Calculated properties

Within MACE-MPA-0+D3(BJ) (machine-learned potential), cubic PbTiF₆ in Fm3̄m (-3% uniaxial strain along [001]) is found to have a volume of 20.3 Å³ per atom.